The point defect V$_\text{O}^{0}$ (next to 3 Ga and 1 Zn) in MgZnGa$_4$O$_8$ (space group C2/m, #12) (28 atoms per supercell, pure elements as reference) was studied in DFT (PBEsol), where its formation energy equals 4.64 eV.